Simulation summary

Au<sub>3</sub>Sr (R-3m), in the SrZn<sub>3</sub> lattice by r²SCAN → ρ<sub>0λ</sub> within the basal plane 18.44 10⁻¹⁶ Ω m², ρ<sub>0</sub> × λ (∥ c) 47.38 10⁻¹⁶ Ω m²
CdS<sub>2</sub>Sn (Pmmm) by rVV10 → mean atomic volume 23.2 A^3/atom